## ZrAgAl [P-6m2]
hybrid DFT (HSE06) results
remark: without LO-TO splitting
top zone-centre optical mode: 304 cm⁻¹

## stannite Cu2ZnSiTe4 [I-42m], +1.5% uniaxial strain along [110], other dimensions held
DFT (r2SCAN) results
remark: without LO-TO splitting
top zone-centre optical mode: 341 cm⁻¹

## Cs3KAg4O4 [P1]
HLE16 results
average electron effective mass: 0.89 m₀

## AuCuF6 [R-3]
DFT (PBEsol) results
bulk modulus B_0: 26 GPa

## Rh2PdZn3 [P4/mmm], at 12 GPa
DFT (r2SCAN) results
ΔV/V: -5.551 %

## In3Ga2P4Sb [R3m], -0.8% biaxial strain in the (0001) plane
hybrid DFT (HSE06) results
volume: 24.9 Å³/atom

## CrTiCN [R3m], under 7.5 GPa pressure
PBEsol+DMFT results
largest lasting magnetic moment of any d shell in the paramagnetic regime: 1.781 μB
maximum equal-time d-shell moment: 2.470 μB

## tellurium disulfide [P-3m1], -1.5% biaxial strain parallel to (0001)
r²SCAN+D3(BJ) results
calculated E_gap: 0.62 eV

## Cr4PdGaS8 [F-43m]
DFT (r2SCAN) results
volume: 17.9 Å³/atom

## Nb6ReAl [Pm-3]
r²SCAN+D3(BJ)+SOC results
near-Fermi-level density of states (DOS, window half-width ≈ 0.2 eV): 0.622 states/eV per atom

## MoCo8 [I4/mmm]
DFT (PBEsol) results
near-Fermi-level density of states (DOS, window half-width ≈ 0.2 eV): 1.245 states/eV per atom
spin polarisation of the electronic states near the Fermi level: -52.84 %
G_VRH: 122.4 GPa
modulus of elasticity (Hill average): 315.6 GPa
elastic modulus C11: 443.6 GPa
elastic modulus C12: 96.36 GPa

## RbScO2 [P4/nmm], at 3 GPa
hybrid DFT (HSE06) results
calculated E_gap: 5.34 eV